DFT results

We ran PBEsol on Cu2Sc2STe3 [C2] (+1.5% biaxial strain in the (100) plane) and found that its calculated VBM–CBM gap is 0.00 eV.
We ran PET-MAD-S 1.6 (machine-learned potential) on FLaTe [P63/mmc] and found that its elastic stiffness c44 is 31.67 GPa, its Poisson's ratio νH in the Hill approximation is 0.289, its longitudinal wave velocity of the polycrystalline aggregate is 4.189 km/s, its transverse sound velocity vt of the polycrystalline aggregate is 2.283 km/s and its Debye temperature (elastic) is 262.3 K.
When Cd2S2Se2Sn [Fmm2] is calculated with HSE06, the calculated VBM–CBM gap is 2.27 eV.
We ran LDA on HfAuZn2 [F-43m] and found that its volume is 15.9 Å^3/atom.
We ran LAK on F6NiSn [R-3] (-3% strain along [0001], no Poisson relaxation) and found that its calculated VBM–CBM gap is 3.38 eV.
We ran PBEsol on Co5Al2 [R-3m] and found that its volume is 11.1 Å^3/atom.
We ran rev-vdW-DF2 on CsSiSe3 [P-1] (remark: doubtful: it includes the strain energy of another functional's geometry) and found that its heat of formation is -0.73 eV per atom.
We ran HSE06 on fluorite-type Al2Pt [Fm-3m] (+2.4% [111] uniaxial strain) and found that its calculated VBM–CBM gap is 0.00 eV. Measurements on unstrained Al2Pt (Fm-3m) find a band gap of 0 eV (a metal, no gap).